DFT results

SevenNet-l3i5 (machine-learned potential) gives K2NaCl3 (P-3m1) (+2.4% biaxial strain in the (0001) plane, other dimensions held) a strain energy of 3.874 meV/atom and a half-trace of the in-plane stress tensor (compression negative) of 0.841 GPa.
LAK gives YSc2AlN4 (Pm) (on the lattice of YGa2AlN4) a hole effective mass (harmonic mean over directions) of 1.597 mₑ.
DFT-PBEsol gives dicobalt germanide (#62) (biaxial ε∥ = -2%, (010) plane) a mean atomic volume of 10.9 Å³/atom.
SevenNet-0 (machine-learned potential) gives Cs₄AsF (#166) (remark: doubtful: it relaxed to a cell whose proportions differ from the given one's by over 8%; without LO-TO splitting) a highest phonon wavenumber at q = 0 (without LO–TO splitting) of 236 cm^-1.